First-principles data

- hafnium platinum germanide (Hf2PtGe2) (C2/m): r2SCAN+SOC density of states within about 0.2 eV of the Fermi level 0.357 states/eV per atom
- MoSi7C8 (P3m1), B substituting for C (site 2 of 8), 12.5% B: DFT-r2SCAN density of states within about 0.4 eV of the Fermi level 0.153 states/eV per atom
- SeO2 (Pmc21): MVS theoretical widest gap near the Fermi level 4.094 eV, theoretical gap between filled and empty levels 4.094 eV
- Zr-Ga compound Zr5Ga4 (P63/mcm), Pb incorporated on the Ga sublattice (8-fold site), 1 in 16: DFT-PBEsol substitution energy 1.57 eV
- lanthanum yttrium oxide (C2/m): MS-PBEl hole mass (harmonic mean over directions) 1.995 m_e
- indium gallium aluminum antimonide (InGa3Al3Sb7) (P1), neutral Sb vacancy (site 4 of 7), 28-atom cell, from the pure elements: DFT-HSE06 (remark: doubtful: it includes the strain energy of another functional's geometry) formation energy 3.42 eV
- InAlTeS2 (Cm): r2SCAN+D3(BJ) formation energy -0.82 eV per atom
- Ti2NbC2N (I4mm), neutral C interstitial, 30-atom cell: DFT-r2SCAN largest shift of a host atom 0.472 Å
- Ti-Cu-Ni compound TiCuNi4 (R3m): DFT-PBEsol bulk modulus 205 GPa
- ScSe2 (C2/m), (001) surface, 5.2 Å film: DFT-r2SCAN electron affinity 4.12 eV
- Ti3ZnCN (P-3m1), neutral C vacancy, 48-atom cell: DFT-PBEsol density of states within about 0.4 eV of the Fermi level 0.524 states/eV per atom
- TiBiAl2O6 (R3), Ru substituting for Ti, 1 in 4: DFT-PBEsol density of states within about 0.4 eV of the Fermi level 0.299 states/eV per atom, spin polarisation near the Fermi level 71.33 %, net spin moment of the cell 2 μB, largest spin moment on one atom 0.502 μB
- Pt-Au-Zn compound Pt2AuZn7 (P3m1), (11-20) facet, 8.5 Å film: DFT-r2SCAN work function 4.62 eV
- Pt-Cu compound Pt5Cu (P4/mmm), (110) facet, 5.8 Å film: DFT-PBEsol (remark: doubtful) density of states within about 0.2 eV of the Fermi level 1.591 states/eV per atom
- palladium thallium fluoride (PdTl2F6) (Fm-3m), (110) facet, 12.1 Å film: optPBE-vdW (remark: doubtful: it includes the strain energy of another functional's geometry) surface energy 0.24 J/m²
- Gd2SCl4(001) slab (C2/c), 3.4 Å film: DFT-PBEsol magnetic moment 2.00 μB per atom
- cadmium gallium phosphide (Cd4GaP7) (P1), close pair: optB86b-vdW (remark: doubtful: it includes the strain energy of another functional's geometry) interaction energy of the pair (negative for attraction) -0.064 eV
- Ir-Ni compound Ir2Ni (I4/mmm), (101) facet, 10.4 Å film: vdW-DF-cx surface energy 3.42 J/m²
- ordered Cd0.5Hg0.5Se(010) slab (Cm), 4.3 Å film: DFT-HSE06 mean distance to the nearest neighbour 2.578 Å, distance between the film's outermost nuclei 2.633 Å, shortest distance between two atoms 2.576 Å
- Cs2PbSnGeTe4 (Cm): r2SCAN-L (remark: doubtful: it includes the strain energy of another functional's geometry) energy of mixing from Cs2PbSn2Te4 and Cs2PbGe2Te4 in the C2/m structure -3.369 meV/atom
- Ta-W compound TaW8 (I4/mmm), neutral Ta on the W site (next to 8 W), 27-atom cell: r2SCAN+D3(BJ)-ATM (remark: doubtful) density of states within about 0.4 eV of the Fermi level 0.398 states/eV per atom
- Ru-Ni-Al compound RuNiAl12 (Amm2), neutral interstitial Ru, 28-atom cell: DFT (LDA) density of states within about 0.4 eV of the Fermi level 0.388 states/eV per atom
- Sr-Mg-Cu compound SrMg3Cu (P21/m), (110) facet, 8.1 Å film: DFT-r2SCAN mean distance to the nearest neighbour 2.801 Å, distance between the film's outermost nuclei 6.845 Å, shortest distance between two atoms 2.620 Å
- Ta2BP(11-20) slab (P63/mmc), 5.0 Å film: r2SCAN+SOC density of states within about 0.2 eV of the Fermi level 0.427 states/eV per atom